luzonite (Cu3AsS4), substitutional Cr on the As site (CrAs), 1 out of 4; PBEsol+DMFT; highest long-lived on-site d-electron moment in the paramagnetic (PM) phase: 1.604 μB; maximum short-time (τ = 0) d-shell moment: 2.440 μB
Heusler AlCo2Ti, substitutional Pt on the Ti site (PtTi), 1 out of 8; PBEsol+DMFT; highest long-lived on-site d-electron moment in the paramagnetic (PM) phase: 0.416 μB; maximum short-time (τ = 0) d-shell moment: 1.584 μB